Computed values

PBEsol run on Sc₇Ge₂Te₂ in #44 finished: density of states within about 0.4 eV of the Fermi energy = 1.023 states/eV per atom
PBEsol+DMFT run on Sr₂FeO₃ in #71 finished: largest long-lived d-shell local moment in the paramagnetic state = 3.812 Bohr magnetons, largest equal-time local magnetic moment of any d shell = 3.857 Bohr magnetons